Computed values

| Crystal | Symmetry | Theory | Result |
|---|---|---|---|
| Co1 Se8 Zr4 | C2/m | PBEsol+DMFT | maximum dynamically screened moment of a d shell in the paramagnetic state 1.785 μB; instantaneous d-shell moment (maximum over sites) 1.921 μB |
| Nb1 Ta5 | P-3m1 | PBEsol+DMFT | maximum dynamically screened moment of a d shell in the paramagnetic state 0.145 μB; instantaneous d-shell moment (maximum over sites) 1.732 μB; effective mass enhancement 1.020 |